| Crystal | Space group | Case | Functional | Mean distance to the nearest neighbour [Å] | Distance between the film's outermost nuclei [Å] | Shortest distance between two atoms [Å] |
|---|---|---|---|---|---|---|
| NiAs-type BiNi | - | (10-10)-oriented surface, 7.1 Å film | GGA-PBEsol | 2.572 | 5.778 | 2.489 |
| Au1 Cu1 Pt1 Ru1 | Pmm2 | (110)-oriented surface, 9.0 Å film | GGA-PBE | 2.591 | 7.122 | 2.379 |